HSE06 predicts that the CoCu3Al (110) surface (space group I4mm) (d_slab = 3.8 Å) has a computed band gap of 0.0 eV.
DD-RSH-CAM gives Zn5Te3Se2 (space group C2) a computed band gap of 2.6 eV.
LDA gives the (10-11) surface of Au6Cu7 (space group R-3m) (12.6 Å film) a computed band gap of 0.0 eV.
optB88-vdW gives the VRu2Ga (110) surface (space group Fm-3m) (d_slab = 8.4 Å) a computed band gap of 0.0 eV.
PBEsol gives AuCuAlInTe4 (space group C2) a computed band gap of 0.2 eV.
HSE06 predicts that the (010) surface of Ta5W (space group Cmmm) (20.8 Å film) has a computed band gap of 0.0 eV.
HSE06 gives Ag4Co3IrTe8 (space group R-3m) (remark: doubtful) a computed band gap of 0.2 eV.
HLE17 gives the Mg2Rh3Si (010) surface (space group Cmmm) (d_slab = 6.3 Å) a computed band gap of 0.0 eV.
HSE06 gives PdPtGe (space group I-4m2) a computed band gap of 0.0 eV.
HSE06 predicts that the Ti3NbFe2 (110) surface (space group P4/mmm) (d_slab = 10.4 Å) has a computed band gap of 0.0 eV.
HSE06 predicts that NbSnS3Se (space group Ima2) has a computed band gap of 0.0 eV.
r²SCAN predicts that the (100) surface of Pb4SnSe5 (space group Immm) (6.4 Å film) has a computed band gap of 0.0 eV.